Simulation summary

Calculations on the (110) surface of La3Al5O12 (Ia-3d) with DFT-r2SCAN (remark: may be polar) yield a surface energy of 1.80 J/m².